* gas-phase dissociative electron attachment e⁻ + ZnF(acac) → Zn(acac)⁻ + F, acac: acetylacetonato: ωB97M-V//ωB97X-D3(BJ) (remark: not checked against measurements) thermochemical threshold E$_{th}$(0 K) 3.94 eV
* gas-phase dissociative ionization e⁻ + TiCpF3 → TiF3 + Cp⁺ + 2 e⁻: PBE0-D3(BJ)//ωB97X-D3(BJ) (remark: not checked against measurements) thermochemical threshold E$_{th}$(0 K) 11.30 eV
* fragmentation of an isolated Mo(OH)$_{3}$ molecule into Mo(OH)$_{2}$⁻ and OH upon electron attachment: ωB97M-V//ωB97X-D3(BJ) (remark: not checked against measurements) thermochemical threshold E$_{th}$(0 K) 3.61 eV
* gas-phase dissociative electron attachment e⁻ + MoCl2(NMe2) → MoCl2⁻ + NMe2: ωB97M-V//ωB97X-D3(BJ) (remark: not checked against measurements) thermochemical threshold E$_{th}$(0 K) 0.96 eV
* gas-phase dissociative electron attachment e⁻ + TaPhF4 → TaPhF3⁻ + F: B2GP-PLYP-D3(BJ)//ωB97X-D3(BJ) (remark: not checked against measurements) thermochemical threshold E$_{th}$(0 K) 4.81 eV
* gas-phase dissociative electron attachment e⁻ + SnHEt2 → SnHEt⁻ + C2H5: B2GP-PLYP-D3(BJ)//ωB97X-D3(BJ) (remark: not checked against measurements) thermochemical threshold E$_{th}$(0 K) 0.55 eV
* gas-phase dissociative ionization e⁻ + Zn(NHtBu)2 → Zn(NHtBu) + NHtBu⁺ (rearranged) + 2 e⁻: ωB97M-V//ωB97X-D3(BJ) (remark: not checked against measurements) thermochemical threshold E$_{th}$(0 K) 8.35 eV
* the gas-phase dissociative electron attachment e⁻ + SiMe2(NMe2) → SiMe2 + NMe2⁻: CCSD(T)//ωB97X-D3(BJ) (remark: not checked against measurements) thermochemical threshold E$_{th}$(0 K) 2.40 eV
* SnF$_{3}$⁻ formation from gaseous SnF$_{3}$(NH$_{2}$) by electron-induced dipolar dissociation with loss of NH$_{2}$⁺: B2GP-PLYP-D3(BJ)//ωB97X-D3(BJ) (remark: not checked against measurements) thermochemical threshold E$_{th}$(0 K) 9.98 eV
* gas-phase EI fragmentation pathway W(CO)$_{3}$(N$_{2}$) + e⁻ → [W(CO)$_{3}$]⁺ + N$_{2}$ + 2e⁻: r²SCAN-D4//ωB97X-D3(BJ) (remark: not checked against measurements) thermochemical threshold E$_{th}$(0 K) 9.45 eV
* gas-phase ion-pair formation e⁻ + Rh(allyl)(CO)3 → Rh(CO)3⁻ + allyl⁺ + e⁻: ωB97M-V//ωB97X-D3(BJ) (remark: not checked against measurements) thermochemical threshold E$_{th}$(0 K) 8.16 eV
* dissociative electron attachment to gas-phase Co(CO) giving Co⁻ + CO: CCSD(T)//ωB97X-D3(BJ) (remark: not checked against measurements) thermochemical threshold E$_{th}$(0 K) 0.26 eV
* the gas-phase ion-pair formation e⁻ + ZnCl(NiPr2) → ZnCl⁻ + NiPr2⁺ (rearranged) + e⁻: r²SCAN-D4//ωB97X-D3(BJ) (remark: not checked against measurements) thermochemical threshold E$_{th}$(0 K) 6.06 eV
* gas-phase dissociative ionization e⁻ + Ru(PMe3) → Ru + PMe3⁺ + 2 e⁻: B2GP-PLYP-D3(BJ)//ωB97X-D3(BJ) (remark: not checked against measurements; spin-contaminated; an atom's spin-orbit lowering may be too small) thermochemical threshold E$_{th}$(0 K) 9.29 eV
* SeH⁻ formation from gaseous SeH(CF$_{3}$) by electron-induced dipolar dissociation with loss of CF$_{3}$⁺: r²SCAN-D4//ωB97X-D3(BJ) (remark: not checked against measurements) thermochemical threshold E$_{th}$(0 K) 9.59 eV
* gas-phase ion-pair formation e⁻ + SnH2(OMe) → SnH2⁻ + OCH3⁺ (rearranged) + e⁻: B2GP-PLYP-D3(BJ)//ωB97X-D3(BJ) (remark: not checked against measurements) thermochemical threshold E$_{th}$(0 K) 8.25 eV
* the gas-phase ion-pair formation e⁻ + Al(tBu)3 → Al(tBu)2⁻ + tBu⁺ + e⁻: PBE0-D3(BJ)//ωB97X-D3(BJ) (remark: not checked against measurements) thermochemical threshold E$_{th}$(0 K) 8.35 eV
* the gas-phase dissociative electron attachment e⁻ + ZrCl3(O2CH) → ZrCl2(O2CH)⁻ + Cl: r²SCAN-D4//ωB97X-D3(BJ) (remark: not checked against measurements; a ground state's spin is unsure) thermochemical threshold E$_{th}$(0 K) 3.69 eV
* electron-impact ion-pair formation from gas-phase (COF)$_{2}$ giving OCFCO⁺ and F⁻, parent molecule: oxalyl fluoride: r²SCAN-D4//ωB97X-D3(BJ) (remark: not checked against measurements) thermochemical threshold E$_{th}$(0 K) 10.54 eV
* the gas-phase dissociative ionization e⁻ + Te(SiH3)Cl → TeCl + SiH3⁺ + 2 e⁻: r²SCAN-D4//ωB97X-D3(BJ) (remark: not checked against measurements) thermochemical threshold E$_{th}$(0 K) 10.72 eV
* the gas-phase dissociative electron attachment e⁻ + MoF(NH2) → MoF + NH2⁻: B2GP-PLYP-D3(BJ)//ωB97X-D3(BJ) (remark: not checked against measurements) thermochemical threshold E$_{th}$(0 K) 2.91 eV
* gas-phase EI fragmentation pathway Ni(CO)(PH$_{3}$) + e⁻ → [Ni(PH$_{3}$)]⁺ + CO + 2e⁻: CCSD(T)//ωB97X-D3(BJ) (remark: not checked against measurements; a large triples correction) thermochemical threshold E$_{th}$(0 K) 8.78 eV
* the gas-phase dissociative ionization e⁻ + ZrFCl3 → ZrCl3 + F⁺ + 2 e⁻: B2GP-PLYP-D3(BJ)//ωB97X-D3(BJ) (remark: not checked against measurements) thermochemical threshold E$_{th}$(0 K) 23.87 eV
* the gas-phase dissociative ionization e⁻ + SBr → S + Br⁺ + 2 e⁻: CCSD(T)//ωB97X-D3(BJ) (remark: not checked against measurements) thermochemical threshold E$_{th}$(0 K) 14.06 eV